{"compound": "SrCu2Sb2", "space_group": "P4/nmm", "system": "(100) surface plane, 6.9 Å thick layer", "method": "vdW-DF", "work function Φ [eV]": 4.00}
{"compound": "NbWTe4", "space_group": "Cm", "system": "2D sheet, 2 ML", "method": "r²SCAN", "work function Φ [eV]": 5.04}